First-principles data

MACE-MPA-0 (machine-learned potential) predicts that GaNiPdBa (R3m) has a lowest optical phonon at the zone centre (negative if imaginary) of 40.43 cm⁻¹.
DFT-PBEsol predicts that Mg3ZnS4 (R-3m) has a volume of 17.0 Å³ per atom.
SCAN predicts that Cs2ZrSe3 (Cmcm) has a calculated band gap of 1.76 eV.
hybrid DFT (HSE06) predicts that Al2GaPAs2 (P3m1) (at 2 gigapascals) has a calculated band gap of 1.91 eV.
DFT (LDA) gives Ge2Ga2Se5 (R3m) (remark: doubtful: it includes the strain energy of another functional's geometry) an energy of formation of -0.31 eV per atom.
DFT-PBEsol gives ZnBeGe2As4 (I-4) (shear strain of +4.5% between the [100] and [001] directions) a lowest optical phonon at the zone centre (negative if imaginary) of 80.09 cm⁻¹.
HISS gives ZrV2S5Te (P3m1) (fixed V2MoS5Te cell) a net moment of 0.25 μB per atom.
PET-OMat-S (machine-learned potential) predicts that Cu2GeSTe2 (Imm2) (under uniaxial strain of +1.5% in the [001] direction) has a lowest optical phonon at the zone centre (negative if imaginary) of 52.34 cm⁻¹.